Simulation summary

| Formula | Symmetry | Method | mh* (harmonic average over directions) [m0] |
|---|---|---|---|
| SrBaSeTe | R3m | v2-sregTM | 0.487 |